Calculated properties

Formula; Symmetry; System; Method; Result
TaN2; C2/m; -; r²SCAN; energy of formation -1.04 eV per atom
Zr₄O; Cmce, No. 64; (221) surface; r²SCAN; surface energy 1.80 J/m²
CoPd5Si3; Amm2; -; r²SCAN; "largest atomic moment 1.16 μB; magnetisation 0.10 T; size of the spin polarisation at Fermi level 36 %; lead of parallel spins over the best other order 35 meV per magnetic atom"
Al₅Be₂₀Ni₂CoCr₂; I-4m2, No. 119; -; r²SCAN; net moment 0.15 μB per atom